formula & case & method & remark & result \\
\hline
ZnSnO3 in non-crystalline form & reaction Sn-O + NH3 → Sn-NH2 + H-O of one molecule with one Sn-O bond, attack on Sn with 5 O ligands, at one bond of length 1.96 Å selected for a low TS, leaving O attached to 1 Sn and 2 Zn at 110° and 112° relative to the bond & r2SCAN on r2SCAN+rVV10 geometries & barely checked against measurements; a learned potential made the glass; other bonds change too; probably about 0.2 eV too low, to judge by coupled cluster on molecules; the search is unsure in glasses with a metal; the attacked bond doesn't fully break; includes a lasting rearrangement of the glass; a higher saddle may lie on the way & E(TS) − E(free molecule) − E(empty glass) 1.36 eV \\
amorphous GeSe2 & reaction Ge-Se + HF → Ge-F + H-Se of one molecule with one Ge-Se bond, at one 2.38 Å bond picked as typical, with the attacked Ge bonded to 4 Se, and the leaving Se to 2 Ge at an angle of 80° to the bond & PBE0-D3(BJ) on r2SCAN+rVV10 geometries & barely checked against measurements; a learned potential made the glass; probably about 0.2 eV too low, to judge by coupled cluster on molecules & E(TS) − E(free molecule) − E(empty glass) 1.10 eV; barrier to reaction from the molecule's energetically most favourable state beside the bond 1.39 eV \\
Si52N56H16 model of Si-rich a-SiN:H with 13% hydrogen content & reaction Si-H + H2 → Si-H + H2 of one molecule with one Si-H bond, single site chosen for low product energy, bond length: 1.48 Å, attacked Si coordination: 2 H + 2 N, leaving H coordination: 1 Si & rev-vdW-DF2 on r2SCAN+rVV10 geometries & barely checked against measurements; the glass is a bond-switching model; other bonds change too; probably about 0.2 eV too low, to judge by coupled cluster on molecules & E(TS) − E(free molecule) − E(empty glass) 2.51 eV; barrier to reaction from the molecule's energetically most favourable state beside the bond 2.52 eV \\
amorphous HfAl2O5 & reaction Hf-O + H2 → Hf-H + H-O of one molecule with one Hf-O bond, at one 2.11 Å bond picked as typical, with the attacked Hf bonded to 7 O, and the leaving O to 2 Al and 1 Hf at angles of 100° and 101° to the bond & rev-vdW-DF2 on r2SCAN+rVV10 geometries & barely checked against measurements; a learned potential made the glass; other bonds change too; probably about 0.2 eV too low, to judge by coupled cluster on molecules; the search is unsure in glasses with a metal; the attacked bond doesn't fully break & E(TS) − E(free molecule) − E(empty glass) 2.59 eV; barrier to reaction from the molecule's energetically most favourable state beside the bond 1.75 eV \\
amorphous Ta3N5 & reaction Ta-N + NH3 → Ta-NH2 + H-N of one molecule with one Ta-N bond, at one 2.2 Å bond picked for a low transition state and for a low product, with the attacked Ta bonded to 6 N, and the leaving N to 3 Ta at angles of 94° and 172° to the bond & r2SCAN on r2SCAN+rVV10 geometries & barely checked against measurements; a learned potential made the glass; other bonds change too; probably about 0.2 eV too low, to judge by coupled cluster on molecules; the search is unsure in glasses with a metal; the attacked bond doesn't fully break & E(TS) − E(free molecule) − E(empty glass) 0.93 eV \\
GeSe in non-crystalline form & reaction Ge-Se + CH3OH → Ge-OCH3 + H-Se of one molecule with one Ge-Se bond, single 2.36 Å bond picked for low TS energy, attacked Ge 4-fold coordinated by Se, leaving Se 2-fold coordinated by Ge, bond angle at that Se 97° & rev-vdW-DF2 on r2SCAN+rVV10 geometries & barely checked against measurements; a learned potential made the glass; probably about 0.2 eV too low, to judge by coupled cluster on molecules; a higher saddle may lie on the way & E(TS) − E(free molecule) − E(empty glass) 0.57 eV; barrier to reaction from the molecule's energetically most favourable state beside the bond 1.28 eV \\
otherwise H-covered diamond(111) & reaction PH3(g) → PH2* + H* (dissociative adsorption) at two neighbouring top atoms (bare C and bare C), 0.88 nm² cell & RPBE//r2SCAN+rVV10 & r2SCAN+rVV10 missed its lab check on barriers; a spin crossing wasn't calculated; a structure isn't fully relaxed; its electronic state is in doubt & relative energy of the transition state (zero = separated reactants) 0.17 eV \\
a-BN (sp²) & reaction B-N + H2S → B-SH + H-N of one molecule with one B-N bond, local geometry of one bond selected for a low transition state: length 1.41 Å, B–N–B angles involving it 112° and 123°, 3 N nearest neighbours at the attacked B, 3 B at the leaving N & rev-vdW-DF2 on r2SCAN+rVV10 geometries & barely checked against measurements; the glass is a bond-switching model; other bonds change too; probably about 0.2 eV too low, to judge by coupled cluster on molecules; the highest of 2 saddles; the attacked bond doesn't fully break & E(TS) − E(free molecule) − E(empty glass) 0.00 eV; barrier to reaction from the molecule's energetically most favourable state beside the bond 0.49 eV \\
amorphous SiOCN with 11 at.% H (Si40O40N18C10H14 model) & reaction Si-O + HCl → Si-Cl + H-O of one molecule with one Si-O bond, averaged over 3 representative bonds & rev-vdW-DF2 on r2SCAN+rVV10 geometries & barely checked against measurements; the glass is a bond-switching model; probably about 0.2 eV too low, to judge by coupled cluster on molecules; many such bonds gave no path; at some sites the attacked bond doesn't fully break; at some sites a higher saddle may lie on the way & E(TS) − E(free molecule) − E(empty glass) 1.77 eV; barrier to reaction from the molecule's energetically most favourable state beside the bond 1.86 eV \\
amorphous SiO2 with one OH group to six Si (modelled as Si36O75H6) & reaction Si-O + CH3OH → Si-OCH3 + H-O of one molecule with one Si-O bond, lowest found in a search over such bonds & r2SCAN+rVV10 & barely checked against measurements; the glass is a bond-switching model; probably about 0.2 eV too low, to judge by coupled cluster on molecules & E(TS) − E(free molecule) − E(empty glass) 0.10 eV \\
Al2SiO5 in non-crystalline form & reaction Al-O + HBr → Al-Br + H-O of one molecule with one Al-O bond, single typical site: bond length 1.81 Å, Al under attack with 4 O neighbors, departing O with 3 Al neighbors and angles to the bond of 110° and 115° & r2SCAN on r2SCAN+rVV10 geometries & barely checked against measurements; a learned potential made the glass; other bonds change too; probably about 0.2 eV too low, to judge by coupled cluster on molecules; the search is unsure in glasses with a metal; the attacked bond doesn't fully break & E(TS) − E(free molecule) − E(empty glass) 3.43 eV; barrier to reaction from the molecule's energetically most favourable state beside the bond 1.20 eV \\
amorphous Si3N4 with 4.3 F and 4.3 NH per nm² & etch step (*N)3SiF + Cl(g) → (*N)2SiClF + *N• (Cl• breaking the Si-N back bond, from the Si side), at a site with one Si that starts bonded to F at 1.58, N at 1.73, N at 1.77 and N at 1.80 Å, whose 1.80 Å bond breaks, 1.16 nm² cell & rev-vdW-DF2//r2SCAN+rVV10 & r2SCAN+rVV10 missed its lab check on barriers; a barrierless path may exist; a lower path may exist; for an etchant aimed at that atom, though a free one may go elsewhere; its edge-sharing tetrahedra may be unusually reactive; one patch of a glass that a learned potential made; one site of one small amorphous model; semilocal DFT tends to lower or remove radicals' barriers; the surface is metastable, as it has a lower form; without the halogen atom's spin-orbit coupling & transition state energy E_TS referenced to the free reactants -0.28 eV \\
Hf2Si2O5N2 in non-crystalline form & reaction Si-O + HCl → Si-Cl + H-O of one molecule with one Si-O bond, single typical site: bond length 1.67 Å, Si under attack with 2 O and 2 N neighbors, departing O with 2 Si neighbors and a bond angle of 129° & rev-vdW-DF2 on r2SCAN+rVV10 geometries & barely checked against measurements; a learned potential made the glass; other bonds change too; probably about 0.2 eV too low, to judge by coupled cluster on molecules; the search is unsure in glasses with a metal; the highest of 2 saddles & E(TS) − E(free molecule) − E(empty glass) 1.69 eV; barrier to reaction from the molecule's energetically most favourable state beside the bond 0.14 eV \\
hydrogenated a-SiC containing 42 atom % H (Si40C44H60 supercell) & reaction Si-Si + CH3OH → Si-OCH3 + H-Si of one molecule with one Si-Si bond, minimum from a search over such bonds & r2SCAN+rVV10 & barely checked against measurements; the glass is a bond-switching model; probably about 0.2 eV too low, to judge by coupled cluster on molecules & E(TS) − E(free molecule) − E(empty glass) 1.19 eV \\
GeS2 in non-crystalline form & reaction S-S + H2O → S-OH + H-S of one molecule with one S-S bond, minimum from a search over such bonds & rev-vdW-DF2 on r2SCAN+rVV10 geometries & barely checked against measurements; a learned potential made the glass; probably about 0.2 eV too low, to judge by coupled cluster on molecules & E(TS) − E(free molecule) − E(empty glass) 1.55 eV \\
amorphous Al3O3N & reaction Al-N + H2 → Al-H + H-N of one molecule with one Al-N bond, at one 1.89 Å bond picked as typical, with the attacked Al bonded to 1 O and 3 N, and the leaving N to 4 Al at angles of 82°, 88° and 114° to the bond & rev-vdW-DF2 on r2SCAN+rVV10 geometries & barely checked against measurements; a learned potential made the glass; other bonds change too; probably about 0.2 eV too low, to judge by coupled cluster on molecules; the search is unsure in glasses with a metal; the attacked bond doesn't fully break & E(TS) − E(free molecule) − E(empty glass) 2.86 eV; barrier to reaction from the molecule's energetically most favourable state beside the bond 0.78 eV \\